Task: estimate the r²SCAN+rVV10 result for P42/nmc tetragonal HfO2 containing 6.25% tin on the metal sites (0% biaxial strain relative to the polar phase's (001) plane, lowest-energy orientation for this phase, one Hf30Sn2O64 SQS cell) (remark: the tetragonal cell is distorted, and is tetragonal only on average).
Answer: mass density 10.297 g/cm³ and effective polar phonon frequency ω_eff 212 cm^-1

Q: What does r²SCAN on HSE06 geometries give for a nearest-neighbor Li(i)–Fe(Ga) pair in α-gallium nitride (charge +1, spin 5/2, about Cs symmetry, nucleus: Li with 3 N at 1.93 to 1.94 Å and 6 Ga at 2.31 to 2.40 Å, part of the defect, 3.92 Å from the atom with the most spin)?
A: The isotropic hyperfine constant a(⁷Li) is 1.84 MHz, the axial component b of the ⁷Li hyperfine tensor (A∥ = A_iso + 2b) is 0.64 MHz, the ⁷Li quadrupole coupling constant (QCC) is -0.19 MHz and the spin-up minus spin-down electron count in the atom's Voronoi cell is 0.013 electrons.

Task: estimate the PBEsol on HSE06 geometries result for Co on Al's site in alpha-Al2O3 (R-3c) (charge +1, spin 1/2, about C3 symmetry, nucleus: Al with 6 O at 1.84 to 2.04 Å, 3.57 Å from the atom with the most spin, mean of 3 alike) (remark: the isotropic part lacks core polarization).
Answer: isotropic hyperfine parameter a for ²⁷Al 0.58 MHz and b(²⁷Al) = (A∥ − A_iso)/2 0.66 MHz

Q: What does r²SCAN+rVV10 give for the reaction 1/2 Cl2(g) → Cl(surface) on Cl-adsorbed diamond(100) (θ = 2.0 Cl/nm², clean starting surface: 2×1, symmetric dimers) (1.01 nm² surface cell) (remark: this method missed its lab check on metals; r2SCAN+rVV10's magnetism here may be an artefact)?
A: The ΔEr averaged over coverage from 0 to this value is -2.27 eV.

Task: estimate the PBEsol on HSE06 geometries result for a nearest-neighbor Mg(Si)–Al(Si) pair in 4H-silicon carbide (4H polytype, charge 0, spin 3/2, on the hexagonal site of Si and the quasi-cubic site of Si, about Cs symmetry, nucleus: Al with 4 C at 1.96 to 1.99 Å, part of the defect, 1.96 Å from the atom with the most spin) (remark: the isotropic part lacks core polarization).
Answer: isotropic hyperfine parameter a for ²⁷Al -5.94 MHz and b(²⁷Al) = (A∥ − A_iso)/2 0.98 MHz

Task: estimate the PBE0-D3(BJ)//ωB97X-D3(BJ) result for the product complex of the gas-phase ligand exchange Ti(CH3)Cl3 + Al(N(CH3)2)3 → Ti(N(CH3)2)Cl3 + Al(N(CH3)2)2(CH3) (S = 0) (remark: not checked against measurements).
Answer: ΔH_298 with respect to the isolated reactants -188.8 kJ mol⁻¹

Task: estimate the r²SCAN+rVV10 result for the reaction ZrI4* → Zr vacancy + ZrI4(g) at a top Zr atom (originally bonded to 6 F) on β-ZrF4(-111) (1.80 nm² cell) (remark: not checked against measurements).
Answer: etch product desorption energy 0.93 eV

Q: What does GGA-PBEsol give for the band of the Hf-O stretch of OH bonded to three Hf (one mode per cell) at the reacting site after the step O-H* + HfCl4 → O-HfCl3* + HCl on hydroxylated monoclinic HfO2(001), with 7.6 bridging OH per nm² (1.1 nm² cell) (remark: the product may have lower forms)?
A: The mean length of the bonds involved in the stretch is 2.154 Å.